DD-PBE0 run on diffusion of the interstitial H along the Σ7 (321)[-111] symmetric tilt grain boundary in diamond-cubic Si, q = -1 (remark: not checked against measurements; no finite-size charge correction) finished: migration energy along [-111] = 0.92 eV, migration energy along [1-45] = 0.92 eV, lowest activation energy for migration along the boundary minus that in the bulk = 0.50 eV
r2SCAN meta-GGA run on β-gallium oxide (space group C2/m), Pd diffusing interstitially, path: the lowest for long-range travel along one line, charge +2 (remark: not checked against measurements) finished: E_mig = 1.09 eV